{"compound": "gas-to-solid reaction forming one W(s) from WBr5(g) and 5/2 CH3OH(g), with 5/2 HCHO(g) and 5 HBr(g) as by-products", "method": "rev-vdW-DF2", "remark": "this method missed its lab check, putting depositions too far uphill", "ΔE_elec of reaction [eV]": 3.82, "ΔrG at 200 °C, pi = 1 bar for every gas [eV]": 0.56, "ΔrG at 300 °C, pi = 1 bar for every gas [eV]": 0.04, "ΔrG at 400 °C, pi = 1 bar for every gas [eV]": -0.48}
{"compound": "reaction Cu(acac)2(g) + Zn(C2H5)2(g) → Cu(s) + Zn(g) + Hacac(g) + CH3C(CH2)OH(g) + CH2CO(g) + 2 C2H4(g)", "system": "Hacac: acetylacetone (enol), acac: acetylacetonate", "method": "RPBE//rev-vdW-DF2", "remark": "this method missed its lab check, putting depositions too far uphill", "ΔE_elec of reaction [eV]": 2.18, "ΔrG at 200 °C, pi = 1 bar for every gas [eV]": -0.86, "ΔrG at 300 °C, pi = 1 bar for every gas [eV]": -1.44, "ΔrG at 400 °C, pi = 1 bar for every gas [eV]": -2.01}
{"compound": "reaction Ru(acac)2(CO)2(g) + 10/3 O3(g) → Ru(s) + 4 CO2(g) + 8 CO(g) + 7 H2(g)", "system": "acac: acetylacetonate", "method": "RPBE//rev-vdW-DF2", "remark": "this method missed its lab check, putting depositions too far uphill", "ΔE_elec of reaction [eV]": -15.18, "ΔrG at 200 °C, pi = 1 bar for every gas [eV]": -26.68, "ΔrG at 300 °C, pi = 1 bar for every gas [eV]": -28.71, "ΔrG at 400 °C, pi = 1 bar for every gas [eV]": -30.74}
{"compound": "reaction Ir(CH2CHCH2)(CO)3(g) + 7 H2O2(g) → Ir(s) + 3 CO2(g) + 3 CO(g) + 3/2 H2(g) + 8 H2O(g)", "method": "r²SCAN+rVV10//rev-vdW-DF2", "remark": "this method missed its lab check, putting depositions too far uphill", "ΔE_elec of reaction [eV]": -20.12, "ΔrG at 200 °C, pi = 1 bar for every gas [eV]": -25.35, "ΔrG at 300 °C, pi = 1 bar for every gas [eV]": -26.33, "ΔrG at 400 °C, pi = 1 bar for every gas [eV]": -27.28}
{"compound": "reaction Cu(dmap)2(g) + [Al(N(CH3)2)3]2(g) + 3 H2(g) → CuAl2(s) + Hdmap(g) + CH3N(CH3)CH2C(CH3)O(g) + 6 HN(CH3)2(g)", "system": "Hdmap: 1-dimethylamino-2-propanol, dmap: 1-dimethylamino-2-propoxide", "method": "optB88-vdW//rev-vdW-DF2", "remark": "this method missed its lab check, putting depositions too far uphill", "ΔE_elec of reaction [eV]": 3.08, "ΔrG at 200 °C, pi = 1 bar for every gas [eV]": 0.18, "ΔrG at 300 °C, pi = 1 bar for every gas [eV]": -0.50, "ΔrG at 400 °C, pi = 1 bar for every gas [eV]": -1.15}
{"compound": "the reaction PtF6(g) + 3 CH3CH(CH3)OH(g) → Pt(s) + 3 CH3C(CH3)O(g) + 6 HF(g)", "method": "RPBE//rev-vdW-DF2", "remark": "this method missed its lab check, putting depositions too far uphill", "ΔE_elec of reaction [eV]": -6.81, "ΔrG at 200 °C, pi = 1 bar for every gas [eV]": -10.76, "ΔrG at 300 °C, pi = 1 bar for every gas [eV]": -11.51, "ΔrG at 400 °C, pi = 1 bar for every gas [eV]": -12.26}
{"compound": "reaction MoCl5(g) + 11/2 SiHCl3(g) + H2(g) → MoSi2(s) + 7/2 SiCl4(g) + 15/2 HCl(g)", "method": "optB88-vdW//rev-vdW-DF2", "remark": "this method missed its lab check, putting depositions too far uphill", "ΔE_elec of reaction [eV]": 1.98, "ΔrG at 200 °C, pi = 1 bar for every gas [eV]": 0.13, "ΔrG at 300 °C, pi = 1 bar for every gas [eV]": -0.23, "ΔrG at 400 °C, pi = 1 bar for every gas [eV]": -0.60}
{"compound": "reaction TiCpCl3(g) + 3/2 Si2H6(g) → TiSi2(s) + CpH(g) + SiCl2(g) + 7/2 H2(g) + HCl(g)", "method": "rev-vdW-DF2", "remark": "this method missed its lab check, putting depositions too far uphill", "ΔE_elec of reaction [eV]": 2.41, "ΔrG at 200 °C, pi = 1 bar for every gas [eV]": 0.02, "ΔrG at 300 °C, pi = 1 bar for every gas [eV]": -0.44, "ΔrG at 400 °C, pi = 1 bar for every gas [eV]": -0.90}
{"compound": "reaction Mo(PhEt)2(g) + 8 HCOOH(g) → Mo(s) + PhEt(g) + 16 CO(g) + 13 H2(g)", "system": "PhEt: ethylbenzene", "method": "r²SCAN+rVV10//rev-vdW-DF2", "remark": "this method missed its lab check, putting depositions too far uphill", "ΔE_elec of reaction [eV]": 21.19, "ΔrG at 200 °C, pi = 1 bar for every gas [eV]": 3.64, "ΔrG at 300 °C, pi = 1 bar for every gas [eV]": 0.69, "ΔrG at 400 °C, pi = 1 bar for every gas [eV]": -2.28}
{"compound": "reaction Co(acac)2(g) + 2 SiH3CH3(g) → CoSi2(s) + 2 CH3CCH(g) + C2H4(g) + 2 HCHO(g) + 2 CO(g) + 5 H2(g)", "system": "acac: acetylacetonate", "method": "rev-vdW-DF2", "remark": "this method missed its lab check, putting depositions too far uphill", "ΔE_elec of reaction [eV]": 8.54, "ΔrG at 200 °C, pi = 1 bar for every gas [eV]": 1.42, "ΔrG at 300 °C, pi = 1 bar for every gas [eV]": 0.15, "ΔrG at 400 °C, pi = 1 bar for every gas [eV]": -1.12}
{"compound": "the reaction Ni(iPr-amd)2(g) + Al(C2H5)3(g) → NiAl(s) + 2 CH3CH(CH3)NC(CH3)NC(CH3)CH3(g) + 3 C2H4(g) + 5/2 H2(g)", "system": "iPr-amd: N,N'-diisopropylacetamidinate", "method": "RPBE//rev-vdW-DF2", "remark": "this method missed its lab check, putting depositions too far uphill", "ΔE_elec of reaction [eV]": 1.13, "ΔrG at 200 °C, pi = 1 bar for every gas [eV]": -3.42, "ΔrG at 300 °C, pi = 1 bar for every gas [eV]": -4.22, "ΔrG at 400 °C, pi = 1 bar for every gas [eV]": -5.01}
{"compound": "reaction Ti(N(CH3)2)4(g) + SiH3CH3(g) → TiSi(s) + 4 CH3NCH2(g) + 3 H2(g) + CH4(g)", "method": "rev-vdW-DF2", "remark": "this method missed its lab check, putting depositions too far uphill", "ΔE_elec of reaction [eV]": 4.62, "ΔrG at 200 °C, pi = 1 bar for every gas [eV]": 0.16, "ΔrG at 300 °C, pi = 1 bar for every gas [eV]": -0.63, "ΔrG at 400 °C, pi = 1 bar for every gas [eV]": -1.42}